DFT results

- Mg2GaBiO6 (R3, No. 146), -4.5% biaxial strain in the (10-10) plane: PBEsol0 computed band gap 3.90 eV
- NaCdI3 (C2/m, No. 12): r²SCAN+D3(BJ) shear modulus (Hill average) 5.74 GPa, Young's modulus (Hill average) 15.57 GPa, Poisson's ratio (Hill average) 0.356, longitudinal speed of sound in a polycrystal 2.322 km/s, transverse speed of sound in a polycrystal 1.099 km/s
- ordered CdS0.2Te0.8 (I-4, No. 82), +1.12% shear strain between [001] and [110]: HSE06 computed smallest direct gap 1.512 eV, energy relative to the unstrained cell 0.280 meV/atom, shear stress 0.242 GPa
- SrMgCd2Zn2 (P-3m1): HSE06 lowest optical phonon at the zone centre (negative if imaginary) 54.64 cm⁻¹
- Y2RuZn (P4/mmm, No. 123): r²SCAN density 6.738 g/cm³, mean distance to the nearest neighbour 2.985 Å, lattice constant a 3.468 Å, lattice constant c 7.053 Å, mean distance from the Zn site to its 14 nearest neighbours 3.264 Å
- Sc4P3S (Cmmm, No. 65): r²SCAN+SOC density of states within about 0.2 eV of the Fermi level 0.214 states/eV per atom
- Ge3Si2C (I-4m2, No. 119), +1% biaxial strain in the (001) plane, other dimensions held: PBEsol density of states within about 0.2 eV of the Fermi level 0.055 states/eV per atom, energy relative to the unstrained cell 2.412 meV/atom, mean in-plane stress, positive in tension 2.167 GPa
- Rb3ClI2 (P-3m1, No. 164): AM05 energy of formation -1.66 eV per atom
- HfZn7 (Fm-3m, No. 225): rev-vdW-DF2 volume 16.2 Å³ per atom
- NiSi2 (Fm-3m), +1% uniaxial strain along [110]: optB88-vdW computed band gap 0.00 eV
- NiAl2S4 (C2/m, No. 12): PBEsol+U+SOC largest spin moment on one atom 1.526 μB, largest orbital moment on one atom, in size 0.151 μB
- Hf2N (R-3m, No. 166): optPBE-vdW density of states within about 0.2 eV of the Fermi level 0.757 states/eV per atom, mean Fermi velocity 3.679 10⁵ m/s, energy relative to the P-3m1 structure 82.58 meV/atom